Calculated properties

We ran r²SCAN with semicore states on an O atom (bonded to 1 In and 2 Ga at 1.83 to 2.14 Å) in amorphous InGaZnO4 generated with a cooling rate of 3 K/ps (defect-free, melt-quenched sample 7) (remark: such values missed their lab check; a learned potential made the glass) and found that its ¹⁷O quadrupolar coupling constant C_Q is 5.60 MHz.
When an O atom (bonded to 1 In, 1 Ga and 1 Zn; 2.64 Å from the defect) at interstitial H (charge -1; as a hydroxyl; nearest metals Ga at 2.2 Å, Zn at 2.2 Å, Ga at 2.5 Å, Zn at 2.6 Å and In at 3.1 Å) in amorphous In-Ga-Zn-O (In:Ga:Zn = 4:2:3) is calculated with HSE06 on r²SCAN geometries (remark: such values missed their lab check; a learned potential made the glass; metals trap two of the electrons, and in HSE06 such forms are almost never as stable as charge +1; includes a lasting rearrangement of the glass), the ¹⁷O quadrupolar coupling constant C_Q is 4.60 MHz.
We ran LAK on r²SCAN geometries on an O atom (bonded to 2 In and 1 Zn; 2.93 Å from the defect) at interstitial H (charge -1; as a hydroxyl; nearest metals Ga at 2.3 Å, Zn at 2.4 Å, Zn at 2.5 Å, Zn at 2.5 Å and In at 3.1 Å) in amorphous In-Ga-Zn-O (In:Ga:Zn = 1:1:2) (remark: such values missed their lab check; a learned potential made the glass; it may ionize in a larger cell; metals trap two of the electrons, and in HSE06 such forms are almost never as stable as charge +1) and found that its ¹⁷O quadrupolar coupling constant C_Q is 5.41 MHz.
When an O atom (bonded to 1 Ga and 3 Zn at 1.83 to 2.07 Å) in amorphous oxide of Ga and Zn in the atomic ratio 1:1 (defect-free, melt-quenched sample 1) is calculated with r2SCAN meta-GGA (remark: such values missed their lab check; a learned potential made the glass), the ¹⁷O quadrupolar coupling constant C_Q is 2.76 MHz and the quadrupolar asymmetry parameter η_Q is 0.74.
When an O atom (bonded to 3 In and 1 Zn; 3.45 Å from the defect) at an O vacancy holding two H (charge +2; as one H on metal and a hydroxyl; the missing O was bonded to 2 In and 2 Zn; nearest metals In at 2.0 Å, Zn at 2.2 Å, In at 2.4 Å, Zn at 2.7 Å and Zn at 3.1 Å) in amorphous In-Ga-Zn-O (In:Ga:Zn = 3:1:1) is calculated with HSE06 on r²SCAN geometries (remark: such values missed their lab check; a learned potential made the glass), the ¹⁷O quadrupolar coupling constant C_Q is 1.82 MHz.
We ran HSE06 on r²SCAN geometries on an O atom (bonded to 3 Ga; 3.93 Å from the defect) at interstitial H (charge +1; as a hydroxyl; nearest metals Ga at 2.3 Å, Ga at 2.4 Å, Ga at 2.4 Å, Ga at 2.8 Å and Ga at 3.0 Å) in a-Ga2O3 (remark: such values missed their lab check; a learned potential made the glass) and found that its ¹⁷O quadrupolar coupling constant C_Q is 6.99 MHz.
When an O atom (bonded to 2 In, 1 Ga and 1 Zn; 2.72 Å from the defect) at an O vacancy holding one H (charge -1; as H on metal; the missing O was bonded to 2 In and 1 Ga; nearest metals In at 1.4 Å, In at 1.8 Å, Ga at 2.3 Å, Zn at 3.4 Å and Zn at 3.4 Å) in amorphous In-Ga-Zn oxide (In:Ga:Zn = 1:3:2) is calculated with r2SCAN meta-GGA (remark: such values missed their lab check; a learned potential made the glass; metals trap two of the electrons, and in HSE06 such forms are almost never as stable as charge +1), the ¹⁷O quadrupolar coupling constant C_Q is -2.80 MHz and the quadrupolar asymmetry parameter η_Q is 0.52.
When an O atom (bonded to 4 In; 3.69 Å from the defect) at an O vacancy (charge 0; the missing O was bonded to 3 In; nearest metals In at 1.5 Å, In at 1.8 Å, In at 3.0 Å, In at 3.6 Å and In at 3.7 Å) in a-In2O3 is calculated with r2SCAN meta-GGA (remark: such values missed their lab check; a learned potential made the glass; the sign means little, as η is near 1), the ¹⁷O quadrupolar coupling constant C_Q is 3.16 MHz and the quadrupolar asymmetry parameter η_Q is 0.96.
When an O atom (bonded to 2 In, 1 Ga and 1 Zn at 1.88 to 2.26 Å) in amorphous In-Ga-Zn-O (In:Ga:Zn = 2:2:1) (defect-free, melt-quenched sample 2) is calculated with r2SCAN meta-GGA (remark: such values missed their lab check; a learned potential made the glass), the ¹⁷O quadrupolar coupling constant C_Q is -2.21 MHz and the quadrupolar asymmetry parameter η_Q is 0.35.
We ran HSE06 on r²SCAN geometries on an O atom (bonded to 1 In, 1 Ga and 2 Zn at 1.85 to 2.11 Å) in amorphous In-Ga-Zn-O (In:Ga:Zn = 1:1:4) (defect-free, melt-quenched sample 1) (remark: such values missed their lab check; a learned potential made the glass) and found that its ¹⁷O quadrupolar coupling constant C_Q is 2.33 MHz.
We ran LAK on r²SCAN geometries on an O atom (neighbours In at 2.09 Å (which has 5 O), In at 2.12 Å (4 O), In at 2.23 Å (6 O), In at 2.47 Å (7 O); 2.52 Å from the defect) at an O vacancy (charge 0; the missing O was bonded to 3 In; nearest metals In at 1.8 Å, In at 1.9 Å, In at 2.5 Å, In at 3.2 Å and Zn at 3.5 Å) in amorphous In-Ga-Zn-O (In:Ga:Zn = 2:1:2) (remark: such values missed their lab check; a learned potential made the glass) and found that its ¹⁷O quadrupolar coupling constant C_Q is 2.25 MHz and its quadrupolar asymmetry parameter η_Q is 0.04.
When an O atom (bonded to 2 In and 2 Zn; 3.76 Å from the defect) at an O vacancy holding one H (charge +1; as H on metal; the missing O was bonded to 2 In and 2 Zn; nearest metals Zn at 1.9 Å, In at 2.0 Å, In at 2.2 Å, Zn at 2.4 Å and Zn at 3.0 Å) in amorphous In-Ga-Zn-O (In:Ga:Zn = 5:1:6) is calculated with HSE06 on r²SCAN geometries (remark: such values missed their lab check; a learned potential made the glass; the sign means little, as η is near 1), the ¹⁷O quadrupolar coupling constant C_Q is 2.77 MHz.
We ran HSE06 on r²SCAN geometries on an O atom (bonded to 1 In, 1 Ga and 1 Zn; 3.19 Å from the defect) at an O vacancy (charge 0; the missing O was bonded to 3 In; nearest metals In at 1.3 Å, In at 1.9 Å, In at 2.6 Å, In at 3.6 Å and Zn at 3.8 Å) in amorphous In-Ga-Zn-O (In:Ga:Zn = 3:1:2) (remark: such values missed their lab check; a learned potential made the glass) and found that its ¹⁷O quadrupolar coupling constant C_Q is 4.07 MHz.
We ran HSE06 on r²SCAN geometries on an O atom (bonded to 2 In and 1 Ga at 1.88 to 2.07 Å) in amorphous In-Ga-Zn-O (In:Ga:Zn = 10:1:1) (defect-free, melt-quenched sample 4) (remark: such values missed their lab check; a learned potential made the glass) and found that its ¹⁷O quadrupolar coupling constant C_Q is 6.51 MHz.
We ran r2SCAN meta-GGA on an O atom (bonded to 3 In; 2.93 Å from the defect) at an O vacancy holding one H (charge +1; as H on metal; the missing O was bonded to 4 In; nearest metals In at 2.1 Å, In at 2.2 Å, In at 2.3 Å, In at 3.0 Å and Ga at 3.3 Å) in amorphous oxide of In and Ga in the atomic ratio 3:1 (remark: such values missed their lab check; a learned potential made the glass) and found that its ¹⁷O quadrupolar coupling constant C_Q is 4.83 MHz and its quadrupolar asymmetry parameter η_Q is 0.72.
When an O atom (bonded to 3 In and 1 Ga; 3.59 Å from the defect) at interstitial H (charge +1; as a hydroxyl; nearest metals In at 2.6 Å, In at 2.6 Å, In at 2.9 Å, In at 3.2 Å and Ga at 3.4 Å) in amorphous oxide of In and Ga in the atomic ratio 2:1 is calculated with r2SCAN meta-GGA (remark: such values missed their lab check; a learned potential made the glass), the ¹⁷O quadrupolar coupling constant C_Q is -1.96 MHz and the quadrupolar asymmetry parameter η_Q is 0.05.
We ran r²SCAN with semicore states on an O atom (bonded to 3 In at 2.07 to 2.16 Å) in amorphous In-Zn oxide (In:Zn = 5:1) (defect-free, quenched sample 2) (remark: such values missed their lab check; a learned potential made the glass) and found that its ¹⁷O quadrupolar coupling constant C_Q is 6.05 MHz.
When an O atom (bonded to 1 In and 2 Ga; 3.27 Å from the defect) at an O vacancy (charge 0; the missing O was bonded to 1 Ga and 2 Zn; nearest metals Ga at 1.6 Å, Zn at 1.6 Å, Zn at 2.8 Å, Zn at 3.0 Å and Zn at 3.3 Å) in amorphous In-Ga-Zn-O (In:Ga:Zn = 2:1:1) is calculated with r2SCAN meta-GGA (remark: such values missed their lab check; a learned potential made the glass), the ¹⁷O quadrupolar coupling constant C_Q is 5.19 MHz and the quadrupolar asymmetry parameter η_Q is 0.14.
We ran r2SCAN meta-GGA on an O atom (bonded to 4 In; 2.45 Å from the defect) at an O vacancy (charge +2; the missing O was bonded to 3 In and 1 Ga; nearest metals In at 2.2 Å, In at 2.3 Å, In at 2.4 Å, Ga at 2.4 Å and In at 3.1 Å) in amorphous In-Ga-Zn-O (In:Ga:Zn = 4:1:1) (remark: such values missed their lab check; a learned potential made the glass) and found that its ¹⁷O quadrupolar coupling constant C_Q is 3.77 MHz and its quadrupolar asymmetry parameter η_Q is 0.32.
When an O atom (bonded to 2 Ga and 1 Zn; 3.06 Å from the defect) at an O vacancy (charge 0; the missing O was bonded to 2 Ga and 2 Zn; nearest metals Ga at 1.6 Å, Ga at 1.7 Å, Zn at 2.6 Å, Zn at 2.8 Å and Zn at 3.3 Å) in amorphous Ga-Zn oxide (Ga:Zn = 1:2) is calculated with HSE06 on r²SCAN geometries (remark: such values missed their lab check; a learned potential made the glass; includes a lasting rearrangement of the glass), the ¹⁷O quadrupolar coupling constant C_Q is 5.58 MHz.
We ran r2SCAN meta-GGA on an O atom (bonded to 3 Ga; 2.77 Å from the defect) at interstitial H (charge -1; as a hydroxyl; nearest metals Ga at 2.6 Å, Ga at 2.6 Å, In at 2.8 Å, Ga at 3.1 Å and Ga at 3.1 Å) in amorphous oxide of In and Ga in the atomic ratio 1:5 (remark: such values missed their lab check; a learned potential made the glass; metals trap two of the electrons, and in HSE06 such forms are almost never as stable as charge +1) and found that its ¹⁷O quadrupolar coupling constant C_Q is 4.74 MHz and its quadrupolar asymmetry parameter η_Q is 0.68.
We ran LAK on r²SCAN geometries on an O atom (bonded to 1 In, 1 Ga and 2 Zn; 2.78 Å from the defect) at an O vacancy (charge 0; the missing O was bonded to 2 In, 1 Ga and 1 Zn; nearest metals Ga at 1.7 Å, Zn at 1.7 Å, In at 2.5 Å, In at 3.0 Å and Ga at 3.5 Å) in amorphous In-Ga-Zn oxide (In:Ga:Zn = 5:1:3) (remark: such values missed their lab check; a learned potential made the glass) and found that its ¹⁷O quadrupolar coupling constant C_Q is -2.69 MHz.
When an O atom (bonded to 3 In; 2.66 Å from the defect) at an O vacancy (charge 0; the missing O was bonded to 2 In and 2 Zn; nearest metals Zn at 1.6 Å, In at 2.0 Å, Zn at 2.1 Å, In at 2.3 Å and Zn at 3.4 Å) in amorphous oxide of In and Zn in the atomic ratio 1:1 is calculated with r2SCAN meta-GGA (remark: such values missed their lab check; a learned potential made the glass; it may ionize in a larger cell), the ¹⁷O quadrupolar coupling constant C_Q is 6.80 MHz and the quadrupolar asymmetry parameter η_Q is 0.15.
We ran r2SCAN meta-GGA on an O atom (bonded to 3 Ga; 3.76 Å from the defect) at an O vacancy (charge +2; the missing O was bonded to 4 Ga; nearest metals Ga at 1.9 Å, Ga at 2.1 Å, Ga at 2.2 Å, Ga at 2.4 Å and Ga at 3.6 Å) in amorphous oxide of Ga and Zn in the atomic ratio 5:1 (remark: such values missed their lab check; a learned potential made the glass) and found that its ¹⁷O quadrupolar coupling constant C_Q is 5.36 MHz and its quadrupolar asymmetry parameter η_Q is 0.63.